Computed values

Dy4MgS7 (space group Cm); HSE06 hybrid DFT (remark: 4f levels left out); calculated band gap 1.76 eV
Ti4O5 (space group I4/m, #87); r2SCAN+rVV10; volume 9.9 Å³/atom